## zinc-blende AlAs in F-43m, (110) surface, 4.1 Å film
PBEsol+D3(BJ)-ATM results
surface energy per unit area: 0.89 J/m2

## FeNiB2 (iron nickel boride) in Pmn2_1, No. 31, (010) face, 10.2 Å film
SevenNet-0 (machine-learned potential) results
surface energy per unit area: 1.55 J/m2

## HfZrNbN3 (hafnium zirconium niobium nitride) in I4mm, No. 107, (110) face, 8.9 Å film
PW91 results
remark: doubtful: it includes the strain energy of another functional's geometry
surface energy per unit area: 1.29 J/m2

## ZrTi2C (zirconium titanium carbide) in P6_3/mmc, No. 194, (11-20) face, 6.1 Å film
PW91 results
remark: doubtful: it includes the strain energy of another functional's geometry
surface energy per unit area: 2.34 J/m2

## ordered Cd0.25Zn0.75S(010) surface in Amm2, No. 38, 9.3 Å film
DFT-LDA results
remark: doubtful: it includes the strain energy of another functional's geometry
surface energy per unit area: 1.60 J/m2

## α-PbF2(010) surface in Pnma, No. 62, 7.7 Å film
PW91 results
remark: doubtful: it includes the strain energy of another functional's geometry
surface energy per unit area: 0.19 J/m2

## B2 FeCo(110) surface, 12.1 Å film
WC results
remark: doubtful: it includes the strain energy of another functional's geometry
surface energy per unit area: 2.82 J/m2

## MgZnSSe in P3m1, (11-20) surface, 6.1 Å film
RPBE+D3 results
remark: doubtful: it includes the strain energy of another functional's geometry
surface energy per unit area: 0.51 J/m2

## Mg2Sn3O8 (magnesium tin oxide) in C2/m, No. 12, (100) face, 9.9 Å film
PET-OMAD-S+D3(BJ) (machine-learned potential) results
surface energy per unit area: 0.86 J/m2

## TiNbO4 (titanium niobium oxide) in Cmmm, No. 65, (010) face, 6.7 Å film
r2SCAN meta-GGA results
surface energy per unit area: 0.71 J/m2

## ordered W0.5Mo0.5Ge0.5Si1.5(010) surface in Amm2, No. 38, 4.6 Å film
SevenNet-0 (machine-learned potential) results
surface energy per unit area: 1.08 J/m2

## C14 Al2Zr(10-10) surface, 4.6 Å film
DFT (PBE) results
surface energy per unit area: 1.64 J/m2

## Zr2NbN3 (zirconium niobium nitride) in P-3m1, No. 164, (10-10) face, 8.4 Å film
PET-OMat-S (machine-learned potential) results
surface energy per unit area: 2.20 J/m2

## fergusonite NbYO4(010) surface, 10.9 Å film
DFT (PBEsol) results
surface energy per unit area: 1.30 J/m2

## alpha-B(0001) surface in R-3m, No. 166, 4.2 Å film
r2SCAN meta-GGA results
surface energy per unit area: 3.66 J/m2

## Zr3WRu2Si3 (zirconium tungsten ruthenium silicide) in Amm2, No. 38, (010) face, 17.8 Å film
DFT (PBE) results
surface energy per unit area: 2.46 J/m2

## zinc-blende InP(110) surface in F-43m, No. 216, 6.3 Å film
PBE+D3(BJ) results
surface energy per unit area: 0.85 J/m2
experimental value: surface energy = 0.86 J/m² (single crystal, (110) face, indentation bend fracture)

## TiNbCu2 in P4mm, (110) surface, 6.6 Å film
r2SCAN meta-GGA results
surface energy per unit area: 2.10 J/m2

## zinc-blende ZnSe in F-43m, (110) surface, 6.0 Å film
rev-vdW-DF2 results
remark: doubtful: it includes the strain energy of another functional's geometry
surface energy per unit area: 0.51 J/m2
experimental value: surface energy = 0.6 J/m² ((110) face, fracture energy, fracture experiments)

## Cd2ZnTe3 (cadmium zinc telluride) in P3m1, No. 156, (11-20) face, 6.9 Å film
DFT-LDA results
remark: doubtful: it includes the strain energy of another functional's geometry
surface energy per unit area: 0.43 J/m2

## W-Al compound WAl12 in Im-3, No. 204, (001) face, 7.5 Å film
DFT (PBE) results
remark: doubtful: it includes the strain energy of another functional's geometry
surface energy per unit area: 1.16 J/m2

## wurtzite CdS(11-20) surface in P6_3mc, No. 186, 8.3 Å film
BLYP results
remark: doubtful: it includes the strain energy of another functional's geometry
surface energy per unit area: 0.23 J/m2

## wurtzite GaP(11-20) surface in P6_3mc, No. 186, 9.7 Å film
DFT (PBEsol) results
surface energy per unit area: 0.77 J/m2
experimental value: GaP (F-43m): surface energy = 1.5 J/m² (single crystal, (110) face, indentation bend fracture)

## HfCoNiSi2 (hafnium cobalt nickel silicide) in I-4m2, No. 119, (100) face, 7.4 Å film
DFT (PBEsol) results
surface energy per unit area: 2.59 J/m2